Simulation summary

1. fluorinated (-111) facet of m-HfO2 carrying 18.3 F per square nanometre, etch step *HfF5 + HCl(g) → *HfF5-Cl + H (on 1 F) (HCl splitting its H-Cl bond), periodic surface cell, 1.31 nm² in area: r2SCAN+rVV10 (remark: not checked against measurements; other bonds change too; the product isn't quite the equation's; the surface is metastable, as it has a lower form) E(product) − E(separated reactants) -0.10 eV
2. Al adatom on Al/Ta-terminated D022 Al3Ta(112), unreconstructed surface: RPBE (remark: the same calculation in r2SCAN missed its lab check on pure metals' adatoms; uses lower magnetic states in which it wasn't relaxed) barrier height for migration along the [11-1] direction 0.14 eV, Q∥ (E_f + Em) for diffusion parallel to [11-1], stoichiometric crystal at 300 °C 0.76 eV, migration barrier across [11-1] 0.33 eV, effective diffusion barrier across [11-1], formation energy plus migration barrier, stoichiometric crystal at 300 °C 0.95 eV
3. the gas-phase protolysis MoH2Cp2 + CH3OH → MoH(CH3O)Cp2 + H2: transition-state theory with Eckart tunneling on ωB97M-V//ωB97X-D3(BJ) (remark: this method missed its lab check on rates) log10(k∞/k_coll) at 100 °C -35.7, log10(k∞/k_coll) at 200 °C -29.3, log10(k∞/k_coll) at 300 °C -25.1, log10(k∞/k_coll) at 400 °C -22.0
4. bare monoclinic-phase ZrO2 (-111) substrate, Hf atom (bonded to 4 N, and to 2 O of the surface) of intact adsorbed Hf(NEtMe)4, adsorbed at a surface density of 0.75 × 10¹⁴ per cm²: HSE06 ΔSCF on r2SCAN+rVV10 geometries (remark: its lab check passed, but had no case like this; its calibration, in a metal, may not carry over; less sure for a transition metal in a compound) Hf 4f7/2 XPS binding energy referred to the vacuum level of the surface before adsorption and calibrated to a single measured peak 20.46 eV
5. C at the asymmetric 52.2° grain boundary (3 -4 0)/(2 -11 10) (Σ75) in fcc Cu, lowest-energy structure located, 4.17 solutes per nm²: GGA-PBEsol (remark: not checked against measurements; the solute changed the boundary's structure; a lower structure may exist) segregation energy from its most stable site in bulk Cu, mean per solute atom (negative if bound) -1.26 eV
6. theta-CuGa2 in P4/mmm, (110) surface orientation, [1-10] transport direction, no grain boundaries, purely diffuse surface scattering: r2SCAN + a Boltzmann size-effect model (remark: not checked against measurements; its bulk resistivity comes from a calculation that missed its lab check) thin-film resistivity at 295 K and 5 nm thickness 17.1 μΩ cm, thin-film resistivity at 295 K and 10 nm thickness 12.0 μΩ cm, thin-film resistivity at 295 K and 20 nm thickness 9.13 μΩ cm
7. the reaction HCOOH* → CHOH* + O* on Ru(0001) precovered with 1.3 PhEt per nm², 1.59 nm² cell, PhEt: ethylbenzene: harmonic transition-state theory on RPBE//rev-vdW-DF2 log10 of the forward rate coefficient in s⁻¹ at 200 °C 1.7, log10 of the forward rate coefficient in s⁻¹ at 300 °C 3.5, log10 of the forward rate coefficient in s⁻¹ at 400 °C 4.8
8. amorphous Si3N4 with 4.3 F and 4.3 NH per nm², etch step (*N)3SiF + H2O(g) → (*N)2SiF(OH) + *NH (H2O breaking the Si-N back bond), at the Si that starts bonded to F at 1.58, N at 1.73, N at 1.77 and N at 1.80 Å, whose 1.80 Å bond breaks, 1.16 nm² cell: transition-state theory on r2SCAN+rVV10 (remark: this method missed its lab check on barriers; a higher saddle may lie on the way; its edge-sharing tetrahedra may be unusually reactive; one patch of a glass that a learned potential made; one site of one small amorphous model; the surface is metastable, as it has a lower form) log base 10 of the number of barrier crossings per second per open site from the gas at 25 °C and 1 Torr -2.8, log base 10 of the number of barrier crossings per second per open site from the gas at 250 °C and 1 Torr -1.1, log base 10 of the number of barrier crossings per second per open site from the gas at 600 °C and 1 Torr -0.1, log10 of the rate constant in s⁻¹ for passage from the adsorbed state through the TS at 25 °C -2.1, log10 of the rate constant in s⁻¹ for passage from the adsorbed state through the TS at 250 °C 3.7, log10 of the rate constant in s⁻¹ for passage from the adsorbed state through the TS at 600 °C 6.8